First-principles data

| compound | symmetry | method | Reuss bulk modulus at 300 K by r2SCAN [GPa] |
|---|---|---|---|
| Be2GeO4 | #7 | r2SCAN, Reuss's bound at 300 K | 127.6 |